| formula | case | theory | remark | result |
|---|---|---|---|---|
| reaction Ir(EtCp)(cod)* → Ir(cyclo[C(CHCH3)CHCHCHCH])(cod)* + H* on Ir(211) precovered with 7.7 CO per nm² | 1.82 nm² cell, cod: 1,5-cyclooctadiene | harmonic transition-state theory on RPBE//rev-vdW-DF2 | any barrier to entering the layer is left out; may be too fast, as any rise to the separated fragments isn't counted | log10(reaction probability per collision from the gas) at 300 °C, site blocking by the layer ignored -22.6 |
| reaction Ru(CH2CHCH2)2(cod)* → Ru(CH2CHCH2)(CH2CCH2)(cod)* + H* on Ru(0001) precovered with 7.5 NH per nm² | 1.59 nm² cell, cod: 1,5-cyclooctadiene | harmonic transition-state theory on r2SCAN+rVV10//rev-vdW-DF2 | the same calculation in rev-vdW-DF2 missed its lab check on clean surfaces' barriers; the layer has a lower arrangement that the search missed; any barrier to entering the layer is left out; may be too fast, as any rise to the separated fragments isn't counted | log10(reaction probability per collision from the gas) at 300 °C, site blocking by the layer ignored 0.0 |
| reaction Sc(Me-amd)Cp2* → Sc(Me-amd)(Cp)* + (Cp)* on Al/Sc-terminated Al3Sc(111) precovered with 3.4 C2H5 per nm² | 2.03 nm² cell, Me-amd: N,N'-dimethylacetamidinate | harmonic transition-state theory on optB88-vdW//rev-vdW-DF2 | the same calculation in rev-vdW-DF2 missed its lab check on clean surfaces' barriers; any barrier to entering the layer is left out; may be too fast, as any rise to the separated fragments isn't counted | log10(reaction probability per collision from the gas) at 300 °C, site blocking by the layer ignored -8.6 |
| reaction Mo(CH2CHCH2)Cp(CO)2* → Mo(CH2CHCH)Cp(CO)2* + H* on Mo(110) precovered with 11.4 O per nm² | A = 1.75 nm² | harmonic transition-state theory on rev-vdW-DF2 | this method missed its lab check on clean surfaces' barriers; the layer has a lower arrangement that the search missed; the layer rearranges into a higher form than its reference, and a lower one may exist; may be too fast, as any rise to the separated fragments isn't counted | log10(reaction probability per collision from the gas) at 300 °C, site blocking by the layer ignored 0.0 |
| Si₂H₆* → SiH₃SiH₂* + H* step on Si-terminated TaSi₂(101̄2) at a CH₃O precoverage of 7.9 nm⁻² | A = 1.53 nm² | harmonic transition-state theory on rev-vdW-DF2 | this method missed its lab check on clean surfaces' barriers; the layer has a lower arrangement that the search missed; the surface itself rearranges; counts from the reactant's rearranged layer; the top may be too high, as its layer is in a higher form than the reactant's; the search may have missed a lower arrangement of the layer; may include a further rebuilding of the surface; the barrier may be far too high, as the top wasn't joined to the reactant; any barrier to entering the layer is left out; no saddle, as the path falls straight to the products | log10(reaction probability per collision from the gas) at 300 °C, site blocking by the layer ignored -8.3 |
| reaction Co(acac)3* → Co(CH3C(O)CHC(CH2)O)(acac)2* + H* on Si-terminated CoSi2(111) precovered with 6.1 Co per nm² | 1.49 nm² cell, acac: acetylacetonate | harmonic transition-state theory on r2SCAN+rVV10//rev-vdW-DF2 | the same calculation in rev-vdW-DF2 missed its lab check on clean surfaces' barriers; the barrier may be too high, as the path starts above the reactants' lowest state; may include the slab's own magnetism; may be too fast, as any rise to the separated fragments isn't counted | log10 of the reactive uptake coefficient per gas-surface collision at T = 300 °C 0.0 |
| reaction Ni(iPr-dad)2* → Ni(CH3CH(CH3)NCHCHNC(CH3)CH3)(iPr-dad)* + H* on Ni/Si-terminated NiSi(111) precovered with 3.9 CH3 per nm² | 1.54 nm² cell, iPr-dad: 1,4-diisopropyl-1,4-diazabutadiene | harmonic transition-state theory on optB88-vdW//rev-vdW-DF2 | the same calculation in rev-vdW-DF2 missed its lab check on clean surfaces' barriers; any barrier to entering the layer is left out; may be too fast, as any rise to the separated fragments isn't counted | log10(reaction probability per collision from the gas) at 300 °C, site blocking by the layer ignored -2.0 |
| reaction Co(iPr-amd)2* → Co(iPr-amd)* + iPr-amd* on Co/Si-terminated CoSi(100) precovered with 5.1 Cl per nm² | 1.56 nm² cell, iPr-amd: N,N'-diisopropylacetamidinate | harmonic transition-state theory on RPBE//rev-vdW-DF2 | the surface itself rearranges; the layer rearranges into a higher form than its reference, and a lower one may exist; a lower path may have been missed; no saddle was found on the path; may be too fast, as any rise to the separated fragments isn't counted; may be bound too weakly, as this method favours another spin | log10(reaction probability per collision from the gas) at 300 °C, site blocking by the layer ignored -59.7 |
| reaction Ti(C6H6)2* → Ti(cyclo[CCHCHCHCHCH])(C6H6)* + H* on Si-terminated C54-TiSi2(111) precovered with 13.2 H per nm² | A = 1.82 nm² | harmonic transition-state theory on rev-vdW-DF2 | this method missed its lab check on clean surfaces' barriers; the layer has a lower arrangement that the search missed; the surface itself rearranges; counts from the reactant's rearranged layer; the search may have missed a lower arrangement of the layer; may include a further rebuilding of the surface; any barrier to entering the layer is left out; may be too fast, as any rise to the separated fragments isn't counted | log10(reaction probability per collision from the gas) at 300 °C, site blocking by the layer ignored -5.1 |
| reaction HCOOH* → HCO* + OH* on Rh(111) precovered with 2.5 Me-amd per nm² | 1.57 nm² cell, Me-amd: N,N'-dimethylacetamidinate | harmonic transition-state theory on rev-vdW-DF2 | this method missed its lab check on clean surfaces' barriers; the barrier may be too high, as the path starts above the reactants' lowest state; any barrier to entering the layer is left out | log10(reaction probability per collision from the gas) at 300 °C, site blocking by the layer ignored -1.4 |
| reaction Al(N(CH3)2)3* → Al(N(CH3)2)2* + N(CH3)2* on Al-terminated RuAl(100) precovered with 2.5 (Cp) per nm² | A = 1.61 nm² | harmonic transition-state theory on rev-vdW-DF2 | this method missed its lab check on clean surfaces' barriers; any barrier to entering the layer is left out; may be too fast, as any rise to the separated fragments isn't counted | log10(reaction probability per collision from the gas) at 300 °C, site blocking by the layer ignored -6.6 |
| the reaction SiCl4* → SiCl3* + Cl* on Si-terminated IrSi(011) (axes b < a < c) precovered with 19.1 Ir per nm² | 1.57 nm² cell | harmonic transition-state theory on RPBE//rev-vdW-DF2 | may be too fast, as any rise to the separated fragments isn't counted | log10 of the reactive uptake coefficient per gas-surface collision at T = 300 °C -11.3 |